First-principles data

CH$_{3}$OH(a) → CH$_{2}$OH(a) + H(a) on the Ir(111) surface with a preadsorbed fluorine density of 3.9 atoms/nm², in-plane cell area 1.03 nm²
functional: rev-vdW-DF2
remark: this method missed its lab check on clean surfaces' barriers; any barrier to entering the layer is left out
apparent activation energy relative to the gas-phase reactant: -0.75 eV

elementary step O$_{2}$* → 2O* on Rh(111) in the presence of 2.0 CH$_{2}$CHCH$_{2}$* per nm², in-plane cell area 1.01 nm²
functional: optB88-vdW//rev-vdW-DF2
remark: the same calculation in rev-vdW-DF2 missed its lab check on clean surfaces' barriers; any barrier to entering the layer is left out
apparent activation energy relative to the gas-phase reactant: -1.84 eV

BH$_{3}$* → BH$_{2}$* + H* on Mo(110) already carrying 1.7 × 10¹⁴ (CH$_{3}$)$_{3}$CN/cm², in-plane cell area 1.75 nm²
functional: rev-vdW-DF2
remark: this method missed its lab check on clean surfaces' barriers; any barrier to entering the layer is left out
apparent activation energy relative to the gas-phase reactant: -2.69 eV

reaction Ru(C6H6)(chd)* → Ru(chd)* + C6H6* on Ru(0001) precovered with 1.3 chd per nm², 1.59 nm² cell, chd: 1,3-cyclohexadiene
functional: RPBE//rev-vdW-DF2
remark: the search may have missed a lower arrangement of the layer; the path may rise further; any barrier to entering the layer is left out; only an estimate, as no saddle converged
apparent activation energy relative to the gas-phase reactant: 2.21 eV

*CH$_{3}$CCH → *CH$_{3}$CC + *H on RuAl(100) (Al-terminated)
functional: RPBE//rev-vdW-DF2
apparent activation energy relative to the gas-phase reactant: -0.02 eV

SiH$_{2}$I$_{2}$(ads) → SiHI$_{2}$(ads) + H(ads) on MoSi$_{2}$(112) (tetragonal, Si termination, O precoverage 12.1 nm⁻²), in-plane cell area 1.24 nm²
functional: r2SCAN+rVV10//rev-vdW-DF2
remark: the same calculation in rev-vdW-DF2 missed its lab check on clean surfaces' barriers; the layer has a lower arrangement that the search missed; the surface itself rearranges; may include a further rebuilding of the surface
apparent activation energy relative to the gas-phase reactant: 0.38 eV

elementary step *Al(Me-amd)Cl$_{2}$ → *Al(Me-amd)Cl + *Cl on Al$_{3}$Sc(111) (Al/Sc-terminated), Me-amd: N,N'-dimethylacetamidinate
functional: RPBE//rev-vdW-DF2
remark: an earlier saddle may be higher; the top lies below the separated reactants or products
apparent activation energy relative to the gas-phase reactant: 0.00 eV

dissociation of adsorbed Ni(CH$_{2}$CHCH$_{2}$)$_{2}$ into adsorbed Ni(CH$_{2}$CHCH$_{2}$)(CH$_{2}$CHCH) and H on the Al/Ni-terminated NiAl(110) surface
functional: RPBE//rev-vdW-DF2
apparent activation energy relative to the gas-phase reactant: 1.31 eV

reaction TiCl4* → TiCl3* + Cl* on Si-terminated C54-TiSi2(111) precovered with 5.9 Cl per nm², in-plane cell area 1.36 nm²
functional: optB88-vdW//rev-vdW-DF2
remark: the same calculation in rev-vdW-DF2 missed its lab check on clean surfaces' barriers; the surface itself rearranges
apparent activation energy relative to the gas-phase reactant: -0.11 eV
ΔE$_{a}$,app (covered − clean), with gas-phase reference states: 0.47 eV

the reaction Cu(acac)2* → Cu(CH3C(O)CHC(CH2)O)(acac)* + H* on Al-terminated θ-CuAl2(001) precovered with 2.7 CH3CH(CH2)CH3 per nm², 1.83 nm² cell, acac: acetylacetonate
functional: rev-vdW-DF2
remark: this method missed its lab check on clean surfaces' barriers; the surface itself rearranges; the search may have missed a lower arrangement of the layer
apparent activation energy relative to the gas-phase reactant: -2.96 eV

surface reaction CpAl(N(CH$_{3}$)$_{2}$)2(ads) → Al(N(CH$_{3}$)$_{2}$)2(ads) + Cp(ads) on Al/Co-terminated CoAl(110)
functional: RPBE//rev-vdW-DF2
apparent activation energy relative to the gas-phase reactant: -0.82 eV

the reaction SiI3OC(CH3)(CHC(CH3)(O))* → acac* + SiI3* on Si-terminated IrSi(011) (axes b < a < c), acac: acetylacetonate
functional: RPBE//rev-vdW-DF2
remark: only an estimate, as no saddle converged; further bonds break past the saddle
apparent activation energy relative to the gas-phase reactant: 0.58 eV

bond scission in adsorbed C$_{2}$H$_{6}$ to give 2 CH$_{3}$* on Ni(111)
functional: RPBE//rev-vdW-DF2
apparent activation energy relative to the gas-phase reactant: 2.76 eV

the reaction TaBr5* → TaBr4* + Br* on N-terminated ε-TaN(10-11)
functional: rev-vdW-DF2
remark: this method missed its lab check; it probably has a faster way to split; a reactant or product has no intact minimum
apparent activation energy relative to the gas-phase reactant: -4.44 eV

reaction Rh(acac)3* → Rh(acac)2* + acac* on Si-terminated MnP-type RhSi(011) (axes b < a < c) precovered with 2.5 N(CH3)2 per nm², 1.58 nm² cell, acac: acetylacetonate
functional: rev-vdW-DF2
remark: this method missed its lab check on clean surfaces' barriers; a lower path may have been missed; any barrier to entering the layer is left out
apparent activation energy relative to the gas-phase reactant: 0.12 eV

SiCl$_{3}$OC(CH$_{3}$)(CHC(CH$_{3}$)(O))(ads) → acac(ads) + SiCl$_{3}$(ads) on CoSi(100) (Co/Si-terminated), acac: acetylacetonate
functional: RPBE//rev-vdW-DF2
remark: only an estimate, as no saddle converged
apparent activation energy relative to the gas-phase reactant: 0.78 eV

dissociation of adsorbed CH$_{3}$CH$_{2}$CH$_{2}$CH$_{3}$ into adsorbed CH$_{3}$CH$_{2}$CH$_{2}$CH$_{2}$ and H on the Al/Ir-terminated IrAl(110) surface
functional: RPBE//rev-vdW-DF2
apparent activation energy relative to the gas-phase reactant: 1.13 eV

dissociation of I from adsorbed SiI$_{3}$OC(CH$_{3}$)(CHC(CH$_{3}$)(O)), leaving SiI$_{2}$OC(CH$_{3}$)(CHC(CH$_{3}$)(O))* with I* also adsorbed, on the Ni/Si-terminated (111) facet of NiSi
functional: rev-vdW-DF2
remark: this method missed its lab check; the barrier may be too low, as DFT didn't follow the whole path
apparent activation energy relative to the gas-phase reactant: -2.31 eV

reaction cyclo[CH2CH2CH2CH2CH2]* → cyclo[CH2CH2CH2CH2CH]* + H* on Si-terminated TiSi(210) (axes b < c < a)
functional: RPBE//rev-vdW-DF2
apparent activation energy relative to the gas-phase reactant: 1.54 eV